MgHfBi in P4/nmm, no. 129 | r²SCAN, from the Fermi surface | mean plasma frequency: 3.07 eV
ordered Cd0.5Zn0.5Se2C2N2 in I-4, no. 82 | DFT-r2SCAN | electronic permittivity by r2SCAN: 3.41
TbInTa2O8 in P2, no. 3 | DFT-PBEsol | formation energy: -2.85 eV/atom
CdB21N21 in P-6, no. 174 | r²SCAN+D4 | volume: 11.8 Å³/atom
CsBrF in P4/mmm, no. 123 | DFT-r2SCAN | density: 4.14 g/cm³ | energy above competing phases: 42 meV/atom | cohesive energy: 2.89 eV/atom
Na3Br in P4/nmm, no. 129 | r²SCAN+rVV10 | density: 1.87 g/cm³ | energy above competing phases: 68 meV/atom | cohesive energy: 2.05 eV/atom | states at Fermi level: 0.29 per eV per atom
TbAs in Fm-3m, no. 225 | DFT-r2SCAN (remark: 4f levels left out) | complexity factor with 10²⁰ electrons per cm³ at 300 K: 3.7 | complexity factor with 10²⁰ holes per cm³ at 300 K: 1.9 | Seebeck coefficient without doping at 300 K on which both models of scattering agree: -6 μV/K
Ta2O5 in I-4, no. 82 | DFT-r2SCAN | static dielectric constant: 33.7 [measured: Ta2O5 (amorphous): static permittivity 25]